DFT results

AlBN2 [Pmn21], +3% biaxial strain in the (100) plane, other dimensions held
functional: PET-OMAD-S (machine-learned potential)
E_strain: 28.56 meV/atom
mean in-plane stress (negative in compression): 17.88 GPa

TiCu2Al [Fm-3m], +1.5% uniaxial strain along [110]
functional: vdW-DF2
remark: without LO-TO splitting
highest phonon wavenumber at q = 0 (without LO–TO splitting): 254 cm⁻¹